Simulation summary

compound; symmetry; case; functional; result; lab value
Sr4LaBiTe4; I4/m; -; DFT-r2SCAN; E_f -1.86 eV per atom; -
SrRh4B4; Cmmm; -; DFT-PBEsol; V/N 13.5 A^3/atom; -
Ta3SeS8; P21/m; (100) surface; r2SCAN+rVV10; surface energy per unit area 0.20 J/m2; -
HfAl3C3; P6_3/mmc; -; DFT-r2SCAN; magnetic moment per atom 0.00 μB/atom; -
barium nickelate (BaNiO3); P6_3cm; -; DFT (LDA); "crystal density 6.46 g/cm3; formation energy ΔEcp relative to the most competing phases -118 meV atom⁻¹"; -
CaSn4Te5; I4/mmm; -; r2SCAN+rVV10; magnetic moment per atom 0.00 μB/atom; -
BaY2S4; Pnma; -; DFT-r2SCAN; "crystal density 4.07 g/cm3; formation energy ΔEcp relative to the most competing phases -74 meV atom⁻¹; cohesive energy 5.64 eV per atom"; density 4.03 g/cm³ (CaFe2O4 type, X-ray density)
GaSiAsSe; R3m; -; DFT-HSE06; "HSE06 hole complexity factor 2.2; smallest principal hole effective mass (HSE06) 0.14 mₑ; mh* in the heaviest direction (HSE06) 1.22 mₑ; minimum vertical separation between the two highest valence bands near the VBM (HSE06) 0.93 eV; assured Nv*K* for holes (HSE06) 2.2; assured hole density-of-states effective mass (HSE06) 0.58 mₑ"; -
lead(IV) sulfide (PbS2); P-3m1; -; DFT-r2SCAN; "crystal density 5.85 g/cm3; cohesive energy 2.98 eV per atom"; -
NbSbO5; Cc; temperature: 300; Boltzmann equation in the hybrid HSE06; "average lattice thermal conductivity at 300 K (HSE06) 13.5 W m⁻¹ K⁻¹; lowest directional lattice thermal conductivity at 300 K from the Boltzmann transport equation with HSE06 8.82 W m⁻¹ K⁻¹; anisotropy factor κ_lat(max)/κ_lat(min) at T = 300 K from the BTE with the HSE06 hybrid functional 1.98; mean ratio of phonon linewidth to phonon frequency at 300 K from the Boltzmann equation with HSE06 force constants 1.30 %; relative weight of the Wigner coherence term in κ_lat at 300 K (BTE with the HSE06 hybrid functional) 3.00 %"; -
silver aluminum selenide (AgAlSe2); P2_13; temperature: 300; Boltzmann equation in r2SCAN+rVV10; mode-averaged phonon linewidth normalized by frequency at 300 K in r2SCAN with van der Waals corrections 17.9 %; -
HfGa2Al; P4/mmm; (221) surface; DFT-r2SCAN; surface energy per unit area 1.06 J/m2; -
Ba2Ca2Zn3As3F5; P4/nmm; -; DFT-r2SCAN; E_f -2.51 eV per atom; -
MoBO3; Cmcm; -; r2SCAN+U; "max. atomic moment 1.80 μB; magnetization 0.00 T; energetic preference for ferromagnetism over the lowest-lying alternative ordering -17 meV per magnetic atom"; -
AgHg3; P-6m2; -; DFT-r2SCAN; E_f 0.06 eV per atom; -
Sr3Mg2CdZn3Sb6; P31m; -; r2SCAN with the gap of HSE06, with independent particles; "k (film, λ = 365 nm) 2.48; real part of the film's complex refractive index at 365 nm 4.05"; -